First-principles data

A nitrogen–silicon defect pair (N_O–Si_Ga) in indium gallium zinc oxide (space group No. 10) (Ga and Zn ordered in rows, charge +2, C1 symmetry, local vibrational mode: the 2nd highest of 3) was studied in r2SCAN (remark: its lab check passed, but had no case like this), where its harmonic vibrational frequency shift on substituting ³⁰Si for the defect's ²⁸Si equals -11.6 cm⁻¹ and its isotopic shift in harmonic frequency on replacing the defect's ¹⁴N with ¹⁵N equals -3.3 cm⁻¹.
Within PBEsol ΔSCF on r2SCAN+rVV10 geometries, a C atom (in C9H23HfN2O; bonded to 3 H and N; 3.9 Å above the adsorbate-free surface's top heavy atom) of the adsorbed product of the step O-Hf(NEtMe)3* + iPrOH → O-Hf(NEtMe)2(OiPr)* + HNEtMe (earlier: Hf(NEtMe)4 binds at O-H and loses NEtMe as HNEtMe) on α-cristobalite SiO2(101) with 4.9 Q³ silanols/nm² (coverage 0.61 × 10¹⁴ cm⁻²) (remark: not checked against measurements; the product may have lower forms) is found to have a C 1s BE shift with respect to C attached to 3 H and one N in gas-phase tetrakis(ethylmethylamino)hafnium of -0.13 eV.